Relaxed structures from a DFT study of Hf on Ge's site next to Si on Ge's site in GeO2 (P3121)

They can include metastable forms, forms that only their symmetry keeps from distorting, and reference structures, such as a clean host or a free molecule. Many lattices were held, and may come from another functional. Learned potentials proposed many of the starting structures, and made any amorphous part.

A supercell with the defect (40 Ge, 1 Hf, 84 O and 1 Si atoms, charge +1, net moment 1 μB), relaxed in HSE06:
126
Lattice="-2.4936 4.3191 -11.3491 12.4682 -4.3191 0 -9.9746 -8.6383 0" pbc="T T T"
Ge 1.368 -6.284 -11.332
Ge -3.652 -6.208 -11.329
Ge -1.119 -1.968 -11.326
O -9.203 -4.764 -10.855
O -6.742 -0.4 -10.864
O -4.266 -4.66 -10.842
O 0.763 -4.746 -10.808
O -1.747 -0.439 -10.794
O 3.285 -0.403 -10.84
O 8.223 -0.151 -10.657
O 1.228 -7.383 -9.988
O -6.272 -2.988 -9.973
O 3.745 -3.001 -9.984
O -3.734 1.22 -10.007
O 1.251 1.287 -9.989
O -3.878 -7.211 -9.91
O -1.245 -3.02 -9.945
Ge -10.2 -4.358 -9.485
Ge 4.754 -4.32 -9.472
Ge 2.287 -0.002 -9.458
Ge -5.251 -4.294 -9.446
Ge -0.223 -4.326 -9.433
Ge -2.733 -0.076 -9.404
Ge 7.148 0.18 -9.324
O 3.705 -5.604 -8.953
O 1.279 -1.322 -8.955
O 6.246 -1.268 -8.964
O -1.278 2.975 -8.988
O -6.285 -5.591 -8.932
O -1.253 -5.622 -8.907
O -3.761 -1.366 -8.887
O -9.229 -3.925 -8.107
O -4.254 -3.939 -8.057
O 0.773 -3.913 -8.064
O 5.775 -3.89 -8.128
O 3.277 0.425 -8.093
O -1.749 0.387 -8.047
O -1.868 -8.134 -7.916
Ge -6.109 -6.664 -7.569
Ge 3.852 -6.698 -7.605
Ge 1.4 -2.371 -7.569
Ge 6.384 -2.352 -7.597
Ge -1.127 1.94 -7.58
Ge -1.131 -6.62 -7.484
Ge -3.623 -2.421 -7.504
O -6.958 -2.582 -7.124
O 8.024 -2.589 -7.067
O 0.524 1.731 -7.087
O -4.467 -6.898 -7.044
O 0.51 -6.917 -7.018
O -1.981 -2.64 -6.984
O 3.039 -2.603 -7.043
O 0.529 -10.364 -6.197
O 3.035 -6.077 -6.196
O -6.969 -6.024 -6.191
O 0.528 -1.693 -6.22
O 5.551 -1.719 -6.209
O -1.982 -5.93 -6.13
O -4.484 -1.768 -6.135
Ge -8.614 -6.278 -5.693
Ge -3.625 -6.256 -5.66
Ge 1.399 -6.287 -5.659
Ge 6.308 -6.277 -5.712
Ge -1.085 -1.967 -5.65
Ge 8.861 -1.954 -5.675
Ge 3.91 -1.935 -5.689
O 3.219 -9.075 -5.153
O 5.728 -4.735 -5.173
O 3.344 -0.364 -5.206
O -1.705 -9.06 -5.123
O -4.285 -4.734 -5.138
O 0.805 -4.736 -5.144
O -1.706 -0.432 -5.107
O -6.383 -3.047 -4.362
O -8.746 -7.373 -4.342
O -3.748 -7.337 -4.302
O 1.227 -7.348 -4.287
O 3.766 -2.981 -4.299
O 8.725 -3.042 -4.302
O -1.185 -2.999 -4.248
Ge 2.313 0.003 -3.854
Ge 2.233 -8.668 -3.778
Ge -2.725 -8.638 -3.775
Ge -5.371 -4.353 -3.845
Ge -0.18 -4.338 -3.769
Ge 4.761 -4.309 -3.786
Ge 9.777 -4.3 -3.76
O 1.375 -1.395 -3.422
O 1.214 -9.982 -3.255
O -6.328 -5.668 -3.27
O 3.705 -5.588 -3.263
O 6.233 -1.311 -3.266
O 8.792 -5.651 -3.201
O -1.231 -5.611 -3.239
O -4.433 -3.788 -2.474
O -6.742 -8.254 -2.42
O -1.749 -8.221 -2.392
O 3.223 -8.231 -2.412
O 0.795 -3.908 -2.384
O 5.806 -3.929 -2.438
O 10.716 -3.936 -2.326
Si -3.874 -2.378 -2.004
Ge 1.559 -2.389 -2.01
Ge -6.131 -6.719 -1.888
Ge -1.119 -6.69 -1.874
Ge 3.825 -6.681 -1.911
Ge 6.39 -2.381 -1.9
Ge 1.346 -10.991 -1.841
O -2.264 -2.63 -1.545
O -4.475 -6.901 -1.4
O 5.468 -6.922 -1.392
O 3.161 -2.663 -1.419
O 8.033 -2.6 -1.368
O 2.986 -11.247 -1.348
O 0.513 -6.944 -1.341
O 7.943 -6.104 -0.662
O 0.66 -1.616 -0.733
O -4.402 -10.365 -0.505
O 0.494 -10.316 -0.483
O -6.967 -6.064 -0.51
O -1.993 -5.991 -0.534
O 3.005 -6.036 -0.517
Ge -3.629 -6.268 -0.011
Ge 6.312 -6.28 -0.018
Ge 3.928 -1.971 -0.007
Hf -1.094 -1.782 -0.028
